Relaxed structures from a DFT study of cleavage through a sheet of Pd on Ta sites in the (10-10) plane of TaN (P-6m2); WC-type structure, 2.95 Pd per nm² or 1 per 4 primitive cells of the plane, neutral cell, cut between atomic planes 1.70 Å apart, with N outermost on one side and Ta on the other

They can include metastable forms, forms that only their symmetry keeps from distorting, and reference structures, such as a clean host or a free molecule. Many lattices were held, and may come from another functional. Learned potentials proposed many of the starting structures, and made any amorphous part.

A slab (20 N, 1 Pd and 19 Ta atoms), relaxed in r2SCAN with the first 8 atoms held:
40
Lattice="0 -5.8717 0 5.7692 -2.9358 0 0 0 23.5" pbc="T T F"
Ta 0 -4.404 11.335
Ta 2.885 -4.404 11.335
Ta 0 -1.468 11.335
Ta 2.885 -1.468 11.335
N 1.443 -5.872 12.183
N 4.327 -5.872 12.183
N 1.443 -2.936 12.183
N 4.327 -2.936 12.183
N 5.482 -6.499 5.452
N 3.172 -3.563 5.452
Ta 4.051 -7.809 6.215
Ta 4.603 -4.873 6.215
Ta 1.443 -4.377 6.263
N 2.879 -6.034 6.405
N 0.007 -0.162 6.405
Pd 1.443 -1.66 6.847
Ta 5.726 -8.767 8.655
Ta 2.929 -5.831 8.655
Ta 5.767 -5.883 8.824
Ta 2.888 -2.947 8.824
N 4.32 -7.338 9.664
N 1.443 -4.43 9.657
N 4.335 -4.402 9.664
N 1.443 -1.473 9.654
Ta 2.886 -5.872 13.89
Ta 0.002 -2.937 13.892
Ta 2.884 -2.937 13.892
Ta 5.769 -2.936 13.89
N 4.327 -7.341 14.731
N 1.443 -4.405 14.731
N 4.328 -4.405 14.731
N 1.443 -1.469 14.729
Ta 0 -4.404 16.491
Ta 2.886 -4.404 16.491
Ta 0 -1.469 16.489
Ta 2.885 -1.469 16.489
N 1.443 -5.873 17.089
N 4.327 -5.873 17.089
N 1.443 -2.937 17.09
N 4.328 -2.937 17.089

A slab (20 N, 1 Pd and 19 Ta atoms), relaxed in r2SCAN with the first 8 atoms held:
40
Lattice="0 -5.8717 0 5.7692 -2.9358 0 0 0 23.5" pbc="T T F"
Ta 0.001 -4.404 11.335
Ta 2.886 -4.404 11.335
Ta 0.001 -1.468 11.335
Ta 2.886 -1.468 11.335
N 1.443 -5.872 12.183
N 4.328 -5.872 12.183
N 1.443 -2.936 12.183
N 4.328 -2.936 12.183
N 5.48 -8.169 5.45
N 3.176 -5.233 5.45
Ta 4.05 -6.86 6.214
Ta 4.606 -3.924 6.214
Ta 1.443 -4.426 6.262
N 0.006 -2.766 6.411
N 2.88 -2.766 6.411
Pd 1.443 -1.266 6.85
Ta 5.726 -5.914 8.653
Ta 2.93 -2.978 8.653
Ta 5.767 -8.797 8.825
Ta 2.889 -5.861 8.825
N 4.321 -7.341 9.663
N 1.443 -4.379 9.657
N 4.335 -4.405 9.663
N 1.443 -1.462 9.654
Ta 0.002 -5.87 13.892
Ta 2.884 -5.87 13.892
Ta 0 -2.935 13.89
Ta 2.887 -2.935 13.89
N 4.328 -7.338 14.731
N 1.443 -4.402 14.73
N 4.328 -4.402 14.731
N 1.443 -1.467 14.729
Ta 2.886 -7.339 16.489
Ta 0 -4.403 16.491
Ta 2.886 -4.403 16.491
Ta 0.001 -1.467 16.489
N 1.443 -5.871 17.089
N 4.328 -5.871 17.089
N 1.443 -2.935 17.088
N 4.328 -2.935 17.089

A periodic cell of the crystal with a sheet of the guest (20 N, 1 Pd and 19 Ta atoms), relaxed in r2SCAN with its height free:
40
Lattice="0 -5.8717 0 5.7692 -2.9358 0 0 -1.4679 12.7559" pbc="T T T"
Ta 0 -4.383 0.821
Ta 0 -1.49 0.821
Ta 2.884 -7.34 0.863
Ta 2.885 -4.404 0.863
N 1.426 -5.872 1.687
N 4.351 -5.872 1.719
N 1.418 -2.936 1.719
N 4.343 -2.936 1.687
Ta 0 -5.873 3.382
Ta 2.886 -5.872 3.405
Ta 0 -2.935 3.402
Ta 2.883 -2.936 3.405
N 4.335 -7.341 4.247
N 1.435 -4.405 4.247
N 4.334 -4.403 4.248
N 1.435 -1.467 4.248
Ta 2.885 -7.339 5.939
Ta 2.884 -4.404 5.939
Ta 0 -4.403 5.951
Ta 0 -1.468 5.953
N 4.34 -8.8 6.797
N 1.43 -5.864 6.797
N 4.339 -5.879 6.798
N 1.43 -2.943 6.798
Ta 0 -5.898 8.52
Ta 2.885 -5.871 8.473
Ta 0 -2.908 8.52
Ta 2.884 -2.936 8.473
N 1.511 -7.339 9.205
N 4.258 -4.403 9.205
N 4.336 -7.339 9.38
N 1.433 -4.403 9.38
Ta 2.803 -7.34 11.074
Ta 0 -4.404 11.127
Ta 2.966 -4.404 11.074
Pd 0 -1.467 11.083
N 4.239 -8.684 11.968
N 4.238 -5.996 11.968
N 1.531 -5.748 11.968
N 1.531 -3.06 11.968
